Computed values

transition-state theory on rev-vdW-DF2//r2SCAN+rVV10 run on amorphous SiO2 film surface with an areal OH density of 4.1/nm², reaction [CH3O3S]* + Hf(NMe2)4 → NMe2* + [CH3O3S]Hf(NMe2)3 (Hf(NMe2)4 = tetrakis(dimethylamido)hafnium) at a full inhibitor layer of methanesulfonic acid (bound by MeSO3H + OH* → CH3SO3* + H2O; 3.4 per nm²), less one molecule per cell,, 1.45 nm² surface unit cell, gas-phase pressure of 10 Pa (remark: not checked against measurements; a higher saddle may lie on the way; an unconfirmed saddle; one patch of a glass that a learned potential made; the separated products may be too high; the slab has a lower form; with estimated vibrations) finished: log10 of the site-normalised net rate (s⁻¹) at 150 °C, parallel reactions not considered = -2.2, log10 of the site-normalised net rate (s⁻¹) at 250 °C, parallel reactions not considered = -2.6, log10 of the site-normalised net rate (s⁻¹) at 350 °C, parallel reactions not considered = -2.9